Calculated properties

Calculations on ordered MgTe₀.₀₆₂₅S₀.₉₃₇₅ [No. 217] with r²SCANh yield a magnetization M of 0.00 Bohr magnetons per atom.